Computed values

Crystal  System  Method  Remark  Quadrupole coupling C_Q of ¹¹⁵In [MHz]  Field-gradient asymmetry η
glassy InGaZnO<sub>4</sub>  In atom (with a share of the trapped electrons; neighbours O at 2.21 and 2.41 Å; nearest metal Zn at 3.42 Å; 3.1 Å from the defect) at interstitial H (charge -1; as a hydroxyl; nearest metals Ga at 2.4 Å, In at 2.5 Å, In at 2.7 Å, In at 2.9 Å and In at 3.1 Å)  DFT-r2SCAN  such values missed their lab check, which had only other elements; a learned potential made the glass; metals trap two of the electrons, and in HSE06 such forms are almost never as stable as charge +1; includes a lasting rearrangement of the glass  -306  0.56